First-principles data

ordered Hf0.5Zr0.5N (space group P4/mmm, no. 123), +1% (001) biaxial strain by DFT (PBE) => min. optical phonon freq. at Γ (imag. as negative) 170.9 cm^-1